Calculated properties

Formula & Symmetry & Case & Method & Result \\
\hline
SrZrGe$_2$O$_7$ & C2, monoclinic & - & DFT-HSE06 & theoretical energy gap 5.85 eV \\
Sc6GeSe5 & C2/m & - & DFT-r2SCAN & mean atomic volume 20.6 A^3/atom \\
Fe14GaAl & Cmmm & - & DFT-r2SCAN & net spin moment 2.25 μB/atom \\
HfZr$_2$Ni$_4$Sb$_4$ & P-42m, tetragonal & (110) surface plane, slab: large & the study of adsorption in BEEF-vdW (on RPBE's structures) & Bayesian error estimate σ for the adsorption energy of carbon (BEEF-vdW) 0.15 eV; standard deviation σ$_{BEEF}$ of the binding energy of adsorbed CH$_3$ 0.16 eV; Bayesian error estimate (BEEF-vdW) for the difference in carbon and CH$_3$ adsorption energies 0.20 eV \\